First-principles data

AlEt3 adsorbed on a free monolayer of h-BN, coverage 0.74 per nm², intact; r2SCAN+rVV10; smallest interatomic distance between non-bonded adsorbate Al and surface N atoms: 3.04 Å